Calculated properties

With Boltzmann equation in PET-MAD, on a structure that the potential relaxed and DFT didn't, we obtain for Sn3As2P2 (space group F-43m) (temperature: 300) an orientationally averaged κ_ph at room temperature from the BTE with MLIP force constants of 10.06 W/mK, a largest eigenvalue of the κ_l tensor at room temperature (MLIP + BTE) of 10.06 W/mK, a min. principal κ_L (300 K, BTE, MLIP) of 10.06 W/mK, a highest-to-lowest directional ratio of lattice thermal conductivity κ_l at room temperature obtained by solving the BTE with a machine learning potential (MLP) of 1.00, a MLIP-BTE average κ_lat at room temperature with no isotope scattering of 10.43 W/mK and a mean relative phonon linewidth at room temperature (BTE, machine-learning potential) of 0.70 %. With Boltzmann equation in PET-MAD, on a structure that the potential relaxed and DFT didn't, we obtain for K5CuO4 (space group P21/c, No. 14) (temperature: 300) an orientationally averaged κ_ph at room temperature from the BTE with MLIP force constants of 1.39 W/mK, a largest eigenvalue of the κ_l tensor at room temperature (MLIP + BTE) of 1.86 W/mK, a min. principal κ_L (300 K, BTE, MLIP) of 1.15 W/mK, a highest-to-lowest directional ratio of lattice thermal conductivity κ_l at room temperature obtained by solving the BTE with a machine learning potential (MLP) of 1.62, a MLIP-BTE average κ_lat at room temperature with no isotope scattering of 1.39 W/mK and a mean relative phonon linewidth at room temperature (BTE, machine-learning potential) of 4.07 %. With Boltzmann equation in PET-MAD, on a structure that the potential relaxed and DFT didn't, we obtain for Al3AsS3 (space group Cm, No. 8) (temperature: 300) an orientationally averaged κ_ph at room temperature from the BTE with MLIP force constants of 18.49 W/mK, a largest eigenvalue of the κ_l tensor at room temperature (MLIP + BTE) of 25.31 W/mK, a min. principal κ_L (300 K, BTE, MLIP) of 11.51 W/mK, a highest-to-lowest directional ratio of lattice thermal conductivity κ_l at room temperature obtained by solving the BTE with a machine learning potential (MLP) of 2.20, a MLIP-BTE average κ_lat at room temperature with no isotope scattering of 18.66 W/mK and a mean relative phonon linewidth at room temperature (BTE, machine-learning potential) of 0.64 %. Calculations on SnO2 (space group Pbcn) (temperature: 300) with Boltzmann equation in PET-MAD, on a structure that the potential relaxed and DFT didn't yield an orientationally averaged κ_ph at room temperature from the BTE with MLIP force constants of 27.86 W/mK, a largest eigenvalue of the κ_l tensor at room temperature (MLIP + BTE) of 31.15 W/mK, a min. principal κ_L (300 K, BTE, MLIP) of 25.23 W/mK, a highest-to-lowest directional ratio of lattice thermal conductivity κ_l at room temperature obtained by solving the BTE with a machine learning potential (MLP) of 1.23, a MLIP-BTE average κ_lat at room temperature with no isotope scattering of 28.97 W/mK and a mean relative phonon linewidth at room temperature (BTE, machine-learning potential) of 0.68 %. Measurements on SnO2 (P42/mnm) find a thermal conductivity of 0.311 W/(cm K) (ceramic, 315 K, 98 wt% SnO2, bulk density 6.5 g/cm3). Calculations on TlMnGaO5 (space group Pbam, No. 55) (temperature: 300) with Boltzmann equation in PET-OMat, on a structure that the potential relaxed and DFT didn't yield an orientationally averaged κ_ph at room temperature from the BTE with MLIP force constants of 2.11 W/mK, a largest eigenvalue of the κ_l tensor at room temperature (MLIP + BTE) of 2.80 W/mK, a min. principal κ_L (300 K, BTE, MLIP) of 1.72 W/mK, a highest-to-lowest directional ratio of lattice thermal conductivity κ_l at room temperature obtained by solving the BTE with a machine learning potential (MLP) of 1.63, a MLIP-BTE average κ_lat at room temperature with no isotope scattering of 2.11 W/mK and a mean relative phonon linewidth at room temperature (BTE, machine-learning potential) of 4.07 %. Calculations on PbPoO3 (space group P41, No. 76) (temperature: 300) with Boltzmann equation in PET-MAD, on a structure that the potential relaxed and DFT didn't yield an orientationally averaged κ_ph at room temperature from the BTE with MLIP force constants of 0.91 W/mK, a largest eigenvalue of the κ_l tensor at room temperature (MLIP + BTE) of 0.99 W/mK, a min. principal κ_L (300 K, BTE, MLIP) of 0.88 W/mK, a highest-to-lowest directional ratio of lattice thermal conductivity κ_l at room temperature obtained by solving the BTE with a machine learning potential (MLP) of 1.13, a MLIP-BTE average κ_lat at room temperature with no isotope scattering of 0.91 W/mK and a mean relative phonon linewidth at room temperature (BTE, machine-learning potential) of 6.45 %. Calculations on La2ZrS5 (space group Pnma) (temperature: 300) with Boltzmann equation in PET-MAD, on a structure that the potential relaxed and DFT didn't yield an orientationally averaged κ_ph at room temperature from the BTE with MLIP force constants of 1.95 W/mK, a largest eigenvalue of the κ_l tensor at room temperature (MLIP + BTE) of 2.55 W/mK, a min. principal κ_L (300 K, BTE, MLIP) of 1.42 W/mK, a highest-to-lowest directional ratio of lattice thermal conductivity κ_l at room temperature obtained by solving the BTE with a machine learning potential (MLP) of 1.80, a MLIP-BTE average κ_lat at room temperature with no isotope scattering of 1.96 W/mK and a mean relative phonon linewidth at room temperature (BTE, machine-learning potential) of 2.10 %. Calculations on Ag3Cu3Ta2Te8 (space group R3m, No. 160) (temperature: 300) with Boltzmann equation in PET-MAD, on a structure that the potential relaxed and DFT didn't yield an orientationally averaged κ_ph at room temperature from the BTE with MLIP force constants of 1.22 W/mK, a largest eigenvalue of the κ_l tensor at room temperature (MLIP + BTE) of 1.42 W/mK, a min. principal κ_L (300 K, BTE, MLIP) of 1.12 W/mK, a highest-to-lowest directional ratio of lattice thermal conductivity κ_l at room temperature obtained by solving the BTE with a machine learning potential (MLP) of 1.27, a MLIP-BTE average κ_lat at room temperature with no isotope scattering of 1.22 W/mK and a mean relative phonon linewidth at room temperature (BTE, machine-learning potential) of 3.20 %. With Boltzmann equation in PET-OMat, on a structure that the potential relaxed and DFT didn't, we obtain for Ag4Ni2Te2O9 (space group P1) (temperature: 300) an orientationally averaged κ_ph at room temperature from the BTE with MLIP force constants of 1.58 W/mK, a largest eigenvalue of the κ_l tensor at room temperature (MLIP + BTE) of 2.06 W/mK, a min. principal κ_L (300 K, BTE, MLIP) of 0.69 W/mK, a highest-to-lowest directional ratio of lattice thermal conductivity κ_l at room temperature obtained by solving the BTE with a machine learning potential (MLP) of 2.97, a MLIP-BTE average κ_lat at room temperature with no isotope scattering of 1.59 W/mK and a mean relative phonon linewidth at room temperature (BTE, machine-learning potential) of 3.08 %. With Boltzmann equation in PET-MAD, on a structure that the potential relaxed and DFT didn't, we obtain for Os2Ga5Al (space group Cmm2) (temperature: 300) an orientationally averaged κ_ph at room temperature from the BTE with MLIP force constants of 5.26 W/mK, a largest eigenvalue of the κ_l tensor at room temperature (MLIP + BTE) of 5.91 W/mK, a min. principal κ_L (300 K, BTE, MLIP) of 4.32 W/mK, a highest-to-lowest directional ratio of lattice thermal conductivity κ_l at room temperature obtained by solving the BTE with a machine learning potential (MLP) of 1.37, a MLIP-BTE average κ_lat at room temperature with no isotope scattering of 5.32 W/mK and a mean relative phonon linewidth at room temperature (BTE, machine-learning potential) of 1.20 %. With Boltzmann equation in PET-MAD, on a structure that the potential relaxed and DFT didn't, we obtain for TaPO5 (space group P4/n, No. 85) (temperature: 300) an orientationally averaged κ_ph at room temperature from the BTE with MLIP force constants of 7.50 W/mK, a largest eigenvalue of the κ_l tensor at room temperature (MLIP + BTE) of 8.05 W/mK, a min. principal κ_L (300 K, BTE, MLIP) of 6.40 W/mK, a highest-to-lowest directional ratio of lattice thermal conductivity κ_l at room temperature obtained by solving the BTE with a machine learning potential (MLP) of 1.26, a MLIP-BTE average κ_lat at room temperature with no isotope scattering of 7.51 W/mK and a mean relative phonon linewidth at room temperature (BTE, machine-learning potential) of 1.70 %. Calculations on aluminum antimonate (space group Cmmm, No. 65) (temperature: 300) with Boltzmann equation in PET-MAD, on a structure that the potential relaxed and DFT didn't yield an orientationally averaged κ_ph at room temperature from the BTE with MLIP force constants of 41.46 W/mK, a largest eigenvalue of the κ_l tensor at room temperature (MLIP + BTE) of 53.31 W/mK, a min. principal κ_L (300 K, BTE, MLIP) of 25.99 W/mK, a highest-to-lowest directional ratio of lattice thermal conductivity κ_l at room temperature obtained by solving the BTE with a machine learning potential (MLP) of 2.05, a MLIP-BTE average κ_lat at room temperature with no isotope scattering of 41.88 W/mK and a mean relative phonon linewidth at room temperature (BTE, machine-learning potential) of 0.79 %. With Boltzmann equation in PET-MAD, on a structure that the potential relaxed and DFT didn't, we obtain for K2Sr6Cd7Ge39 (space group R3, No. 146) (temperature: 300) an orientationally averaged κ_ph at room temperature from the BTE with MLIP force constants of 0.32 W/mK, a largest eigenvalue of the κ_l tensor at room temperature (MLIP + BTE) of 0.32 W/mK, a min. principal κ_L (300 K, BTE, MLIP) of 0.32 W/mK, a highest-to-lowest directional ratio of lattice thermal conductivity κ_l at room temperature obtained by solving the BTE with a machine learning potential (MLP) of 1.00, a MLIP-BTE average κ_lat at room temperature with no isotope scattering of 0.32 W/mK and a mean relative phonon linewidth at room temperature (BTE, machine-learning potential) of 5.62 %. With Boltzmann equation in PET-MAD, on a structure that the potential relaxed and DFT didn't, we obtain for ZnPtS2 (space group P42/mmc, No. 131) (temperature: 300) an orientationally averaged κ_ph at room temperature from the BTE with MLIP force constants of 30.40 W/mK, a largest eigenvalue of the κ_l tensor at room temperature (MLIP + BTE) of 37.36 W/mK, a min. principal κ_L (300 K, BTE, MLIP) of 16.47 W/mK, a highest-to-lowest directional ratio of lattice thermal conductivity κ_l at room temperature obtained by solving the BTE with a machine learning potential (MLP) of 2.27, a MLIP-BTE average κ_lat at room temperature with no isotope scattering of 32.28 W/mK and a mean relative phonon linewidth at room temperature (BTE, machine-learning potential) of 0.50 %. Calculations on lead aluminate (space group Ama2, No. 40) (temperature: 300) with Boltzmann equation in PET-MAD, on a structure that the potential relaxed and DFT didn't yield an orientationally averaged κ_ph at room temperature from the BTE with MLIP force constants of 2.58 W/mK, a largest eigenvalue of the κ_l tensor at room temperature (MLIP + BTE) of 3.34 W/mK, a min. principal κ_L (300 K, BTE, MLIP) of 2.16 W/mK, a highest-to-lowest directional ratio of lattice thermal conductivity κ_l at room temperature obtained by solving the BTE with a machine learning potential (MLP) of 1.55, a MLIP-BTE average κ_lat at room temperature with no isotope scattering of 2.59 W/mK and a mean relative phonon linewidth at room temperature (BTE, machine-learning potential) of 2.75 %. Calculations on MgGeB2O6 (space group R-3, No. 148) (temperature: 300) with Boltzmann equation in PET-MAD, on a structure that the potential relaxed and DFT didn't yield an orientationally averaged κ_ph at room temperature from the BTE with MLIP force constants of 16.72 W/mK, a largest eigenvalue of the κ_l tensor at room temperature (MLIP + BTE) of 19.21 W/mK, a min. principal κ_L (300 K, BTE, MLIP) of 11.75 W/mK, a highest-to-lowest directional ratio of lattice thermal conductivity κ_l at room temperature obtained by solving the BTE with a machine learning potential (MLP) of 1.64, a MLIP-BTE average κ_lat at room temperature with no isotope scattering of 17.53 W/mK and a mean relative phonon linewidth at room temperature (BTE, machine-learning potential) of 0.81 %. With Boltzmann equation in PET-MAD, on a structure that the potential relaxed and DFT didn't, we obtain for GaB4N5 (space group P3, No. 143) (temperature: 300, grain: 20) an orientationally averaged κ_ph at room temperature from the BTE with MLIP force constants of 24.77 W/mK, a largest eigenvalue of the κ_l tensor at room temperature (MLIP + BTE) of 30.00 W/mK, a min. principal κ_L (300 K, BTE, MLIP) of 14.31 W/mK, a highest-to-lowest directional ratio of lattice thermal conductivity κ_l at room temperature obtained by solving the BTE with a machine learning potential (MLP) of 2.10, a MLIP-BTE average κ_lat at room temperature with no isotope scattering of 26.98 W/mK and a mean relative phonon linewidth at room temperature (BTE, machine-learning potential) of 0.38 %. Calculations on K2NaNi3O6 (space group P-1) (temperature: 300) with Boltzmann equation in PET-OMat, on a structure that the potential relaxed and DFT didn't yield an orientationally averaged κ_ph at room temperature from the BTE with MLIP force constants of 2.17 W/mK, a largest eigenvalue of the κ_l tensor at room temperature (MLIP + BTE) of 4.65 W/mK, a min. principal κ_L (300 K, BTE, MLIP) of 0.78 W/mK, a highest-to-lowest directional ratio of lattice thermal conductivity κ_l at room temperature obtained by solving the BTE with a machine learning potential (MLP) of 5.99, a MLIP-BTE average κ_lat at room temperature with no isotope scattering of 2.21 W/mK and a mean relative phonon linewidth at room temperature (BTE, machine-learning potential) of 3.70 %. Calculations on Li2Ta2TeO9 (space group R-3c) (temperature: 300) with Boltzmann equation in PET-MAD, on a structure that the potential relaxed and DFT didn't yield an orientationally averaged κ_ph at room temperature from the BTE with MLIP force constants of 4.99 W/mK, a MLIP-BTE average κ_lat at room temperature with no isotope scattering of 5.19 W/mK, a mean relative phonon linewidth at room temperature (BTE, machine-learning potential) of 2.21 %, a proportion of lattice thermal conductivity due to interband phonon tunnelling at room temperature (Boltzmann transport, machine-learned interatomic potential) of 11.64 %, a relative weight of the four-phonon channel in the scattering of phonons that carry heat, from MLIP-based Boltzmann transport at room temperature of 10.8 % and a Λ at κ_cum/κ_L = 0.5 (MLP-based phonon BTE, 300 K) of 35.7 nm. With Boltzmann equation in PET-MAD, on a structure that the potential relaxed and DFT didn't, we obtain for lutetium sulfide (space group Immm, No. 71) (temperature: 300) an orientationally averaged κ_ph at room temperature from the BTE with MLIP force constants of 9.22 W/mK, a largest eigenvalue of the κ_l tensor at room temperature (MLIP + BTE) of 11.68 W/mK, a min. principal κ_L (300 K, BTE, MLIP) of 5.49 W/mK, a highest-to-lowest directional ratio of lattice thermal conductivity κ_l at room temperature obtained by solving the BTE with a machine learning potential (MLP) of 2.13, a MLIP-BTE average κ_lat at room temperature with no isotope scattering of 9.27 W/mK and a mean relative phonon linewidth at room temperature (BTE, machine-learning potential) of 1.28 %. With Boltzmann equation in PET-MAD, on a structure that the potential relaxed and DFT didn't, we obtain for Cs6CdTl6Pb6 (space group R-3, No. 148) (temperature: 300) an orientationally averaged κ_ph at room temperature from the BTE with MLIP force constants of 0.19 W/mK, a largest eigenvalue of the κ_l tensor at room temperature (MLIP + BTE) of 0.20 W/mK, a min. principal κ_L (300 K, BTE, MLIP) of 0.19 W/mK, a highest-to-lowest directional ratio of lattice thermal conductivity κ_l at room temperature obtained by solving the BTE with a machine learning potential (MLP) of 1.05, a MLIP-BTE average κ_lat at room temperature with no isotope scattering of 0.19 W/mK and a mean relative phonon linewidth at room temperature (BTE, machine-learning potential) of 7.14 %. Calculations on Sr4HgMn2O9 (space group P321, No. 150) (temperature: 300) with Boltzmann equation in PET-OMat, on a structure that the potential relaxed and DFT didn't yield an orientationally averaged κ_ph at room temperature from the BTE with MLIP force constants of 1.38 W/mK, a largest eigenvalue of the κ_l tensor at room temperature (MLIP + BTE) of 2.24 W/mK, a min. principal κ_L (300 K, BTE, MLIP) of 0.95 W/mK, a highest-to-lowest directional ratio of lattice thermal conductivity κ_l at room temperature obtained by solving the BTE with a machine learning potential (MLP) of 2.35, a MLIP-BTE average κ_lat at room temperature with no isotope scattering of 1.39 W/mK and a mean relative phonon linewidth at room temperature (BTE, machine-learning potential) of 3.80 %. With Boltzmann equation in PET-MAD, on a structure that the potential relaxed and DFT didn't, we obtain for ZnBe2Se3 (space group P-4m2, No. 115) (temperature: 300, grain: 20) an orientationally averaged κ_ph at room temperature from the BTE with MLIP force constants of 19.36 W/mK, a MLIP-BTE average κ_lat at room temperature with no isotope scattering of 24.38 W/mK, a mean relative phonon linewidth at room temperature (BTE, machine-learning potential) of 0.53 %, a proportion of lattice thermal conductivity due to interband phonon tunnelling at room temperature (Boltzmann transport, machine-learned interatomic potential) of 1.56 %, a relative weight of the four-phonon channel in the scattering of phonons that carry heat, from MLIP-based Boltzmann transport at room temperature of 9.9 % and a Λ at κ_cum/κ_L = 0.5 (MLP-based phonon BTE, 300 K) of 71.1 nm. Calculations on ZnGaON (space group R3m) (temperature: 300, grain: 20) with Boltzmann equation in PET-MAD, on a structure that the potential relaxed and DFT didn't yield an orientationally averaged κ_ph at room temperature from the BTE with MLIP force constants of 63.49 W/mK, a largest eigenvalue of the κ_l tensor at room temperature (MLIP + BTE) of 65.25 W/mK, a min. principal κ_L (300 K, BTE, MLIP) of 59.97 W/mK, a highest-to-lowest directional ratio of lattice thermal conductivity κ_l at room temperature obtained by solving the BTE with a machine learning potential (MLP) of 1.09, a MLIP-BTE average κ_lat at room temperature with no isotope scattering of 69.31 W/mK and a mean relative phonon linewidth at room temperature (BTE, machine-learning potential) of 0.70 %. With Boltzmann equation in PET-MAD, on a structure that the potential relaxed and DFT didn't, we obtain for CdIn2SnP4 (space group I-4, No. 82) (temperature: 300) an orientationally averaged κ_ph at room temperature from the BTE with MLIP force constants of 26.14 W/mK, a largest eigenvalue of the κ_l tensor at room temperature (MLIP + BTE) of 26.64 W/mK, a min. principal κ_L (300 K, BTE, MLIP) of 25.14 W/mK, a highest-to-lowest directional ratio of lattice thermal conductivity κ_l at room temperature obtained by solving the BTE with a machine learning potential (MLP) of 1.06, a MLIP-BTE average κ_lat at room temperature with no isotope scattering of 27.35 W/mK and a mean relative phonon linewidth at room temperature (BTE, machine-learning potential) of 0.38 %. With Boltzmann equation in PET-OMat, on a structure that the potential relaxed and DFT didn't, we obtain for Ni8O9 (space group R-3m, No. 166) (temperature: 300) an orientationally averaged κ_ph at room temperature from the BTE with MLIP force constants of 18.36 W/mK, a largest eigenvalue of the κ_l tensor at room temperature (MLIP + BTE) of 18.41 W/mK, a min. principal κ_L (300 K, BTE, MLIP) of 18.27 W/mK, a highest-to-lowest directional ratio of lattice thermal conductivity κ_l at room temperature obtained by solving the BTE with a machine learning potential (MLP) of 1.01, a MLIP-BTE average κ_lat at room temperature with no isotope scattering of 18.81 W/mK and a mean relative phonon linewidth at room temperature (BTE, machine-learning potential) of 2.02 %. Calculations on vanadium pentoxide (space group P21/m, No. 11) (temperature: 300) with Boltzmann equation in PET-MAD, on a structure that the potential relaxed and DFT didn't yield an orientationally averaged κ_ph at room temperature from the BTE with MLIP force constants of 4.12 W/mK, a largest eigenvalue of the κ_l tensor at room temperature (MLIP + BTE) of 7.76 W/mK, a MLIP-BTE average κ_lat at room temperature with no isotope scattering of 4.13 W/mK, a mean relative phonon linewidth at room temperature (BTE, machine-learning potential) of 3.50 %, a proportion of lattice thermal conductivity due to interband phonon tunnelling at room temperature (Boltzmann transport, machine-learned interatomic potential) of 13.00 % and a relative weight of the four-phonon channel in the scattering of phonons that carry heat, from MLIP-based Boltzmann transport at room temperature of 9.0 %. In experiments on V2O5 (Pmmn), the thermal conductivity is 4.4 W/(m K) (298 K). With Boltzmann equation in PET-OMat, on a structure that the potential relaxed and DFT didn't, we obtain for chromium(II) fluoride (space group P21/c, No. 14) (temperature: 300) an orientationally averaged κ_ph at room temperature from the BTE with MLIP force constants of 5.78 W/mK, a largest eigenvalue of the κ_l tensor at room temperature (MLIP + BTE) of 9.39 W/mK, a min. principal κ_L (300 K, BTE, MLIP) of 2.77 W/mK, a highest-to-lowest directional ratio of lattice thermal conductivity κ_l at room temperature obtained by solving the BTE with a machine learning potential (MLP) of 3.39, a MLIP-BTE average κ_lat at room temperature with no isotope scattering of 5.79 W/mK and a mean relative phonon linewidth at room temperature (BTE, machine-learning potential) of 3.04 %. With Boltzmann equation in PET-OMat, on a structure that the potential relaxed and DFT didn't, we obtain for CeHf7O16 (space group P2) (temperature: 300) an orientationally averaged κ_ph at room temperature from the BTE with MLIP force constants of 5.36 W/mK, a largest eigenvalue of the κ_l tensor at room temperature (MLIP + BTE) of 5.75 W/mK, a min. principal κ_L (300 K, BTE, MLIP) of 4.93 W/mK, a highest-to-lowest directional ratio of lattice thermal conductivity κ_l at room temperature obtained by solving the BTE with a machine learning potential (MLP) of 1.17, a MLIP-BTE average κ_lat at room temperature with no isotope scattering of 5.37 W/mK and a mean relative phonon linewidth at room temperature (BTE, machine-learning potential) of 1.97 %. Calculations on CsCu3Hg2SnAs4Se12 (space group C2, No. 5) (temperature: 300) with Boltzmann equation in PET-MAD, on a structure that the potential relaxed and DFT didn't yield an orientationally averaged κ_ph at room temperature from the BTE with MLIP force constants of 0.50 W/mK, a largest eigenvalue of the κ_l tensor at room temperature (MLIP + BTE) of 0.53 W/mK, a min. principal κ_L (300 K, BTE, MLIP) of 0.46 W/mK, a highest-to-lowest directional ratio of lattice thermal conductivity κ_l at room temperature obtained by solving the BTE with a machine learning potential (MLP) of 1.15, a MLIP-BTE average κ_lat at room temperature with no isotope scattering of 0.50 W/mK and a mean relative phonon linewidth at room temperature (BTE, machine-learning potential) of 3.40 %. With Boltzmann equation in PET-OMat, on a structure that the potential relaxed and DFT didn't, we obtain for PbMnBO4 (space group Pnma, No. 62) (temperature: 300) an orientationally averaged κ_ph at room temperature from the BTE with MLIP force constants of 2.47 W/mK, a largest eigenvalue of the κ_l tensor at room temperature (MLIP + BTE) of 2.79 W/mK, a min. principal κ_L (300 K, BTE, MLIP) of 1.89 W/mK, a highest-to-lowest directional ratio of lattice thermal conductivity κ_l at room temperature obtained by solving the BTE with a machine learning potential (MLP) of 1.48, a MLIP-BTE average κ_lat at room temperature with no isotope scattering of 2.52 W/mK and a mean relative phonon linewidth at room temperature (BTE, machine-learning potential) of 2.53 %. With Boltzmann equation in PET-OMat, on a structure that the potential relaxed and DFT didn't, we obtain for HgNiO2 (space group R-3m, No. 166) (temperature: 300) an orientationally averaged κ_ph at room temperature from the BTE with MLIP force constants of 18.85 W/mK, a largest eigenvalue of the κ_l tensor at room temperature (MLIP + BTE) of 28.41 W/mK, a min. principal κ_L (300 K, BTE, MLIP) of 14.07 W/mK, a highest-to-lowest directional ratio of lattice thermal conductivity κ_l at room temperature obtained by solving the BTE with a machine learning potential (MLP) of 2.02, a MLIP-BTE average κ_lat at room temperature with no isotope scattering of 19.30 W/mK and a mean relative phonon linewidth at room temperature (BTE, machine-learning potential) of 1.61 %.